| Crystal | Case | Functional | Electronic DOS in a window of about ±0.2 eV centered on the Fermi energy [states/eV per atom] | Mean Fermi speed [10⁵ m/s] |
|---|---|---|---|---|
| B2 RuAl | (110) biaxial strain, ε = +0.5% | HSE06 hybrid DFT | 0.637 | 6.656 |